Calculated properties

r2SCAN predicts that TaSi2 on β-Ga2O3(001) has an interface energy of 1.48 J/m².
r²SCAN+rVV10 predicts that P4/mcc TaTe4(100) on P21/m V2O5(001) has a shortest distance across of 3.18 Å and an interface dipole of -2.40 eV.
r2SCAN predicts that Si(110) with a NbGe2 overlayer has an interface energy of 0.95 J/m².
r²SCAN+rVV10 predicts that cubic GaAs(110) grown on tetragonal SnO2(100) has a work of separation of 0.86 J/m², a shortest distance across of 1.87 Å and an interface dipole of -0.91 eV.
r²SCAN+rVV10 with HSE06 band edges predicts that the interface between V(110) and CeO2(111) (fluorite type) has an electron barrier of 0.67 eV.
r2SCAN predicts that amorphous SiO2/predominantly crystalline HfO2 with an oxide layer of 75% scandium and 25% yttrium (remark: a learned potential made the glass) has a threshold shift of -0.136 V, an added thickness of 2.207 Å and an energy per cation from its crystalline oxide of 0.161 eV.
r²SCAN+rVV10 with HSE06 band edges gives rhombohedral AgInO2(11-20)/rhombohedral NiBr2(0001) a valence offset (film less substrate) of 1.35 eV and a conduction offset (film less substrate) of -0.31 eV.
r2SCAN predicts that amorphous AlGaO3 in contact with 4H-SiC (remark: a learned potential made the glass) has an insulator density of 3.887 g/cm³ and an insulator's optical permittivity of 2.937.
r²SCAN+rVV10 gives Fm-3m MnS(100) on I4/mmm Ca4P2O(001) a work of separation of 0.77 J/m², a shortest distance across of 2.45 Å and an interface dipole of 0.96 eV.
r2SCAN gives GaP(110) with a Pt2Si overlayer an interface energy of 0.82 J/m².
HSE06+SOC gives the AlN/Ga0.625Al0.375N interface, (0001) orientation, at the in-plane lattice constant of AlN an electron barrier from the first layer into the second of -0.971 eV, a calculated first layer's gap of 5.636 eV and a calculated second layer's gap of 4.133 eV.
r²SCAN+rVV10 gives orthorhombic PtSi(100) grown on zinc-blende ZnTe(110) a shortest distance across of 2.51 Å and an interface dipole of 0.46 eV.
r²SCAN+rVV10 predicts that the interface between Rh(111) and Sr-terminated SrZrO3(010) (orthorhombic perovskite type) (remark: this method failed a lab check: a work of adhesion's change between two substrates) has a work of separation of 1.18 J/m², a work of adhesion (at most twice the metal's surface energy) of 1.18 J/m² and a contact angle of 124 degrees.
r²SCAN+rVV10 predicts that rock-salt MgO(100) grown on fcc Au(100) (remark: this method missed its lab check) has a static permittivity of the film's bulk crystal along the normal of 9.38 and an electronic permittivity of the film's bulk crystal along the normal of 3.01.
r²SCAN+rVV10 predicts that the interface between Pd(111) and InTaO4(−111) (wolframite type) has a spacing of 1.85 Å.
r²SCAN with HSE06 band edges gives VNi3 on AlGaN2(10-10) (remark: this method failed its lab check) an electron barrier of 1.57 eV and a hole barrier of 2.61 eV.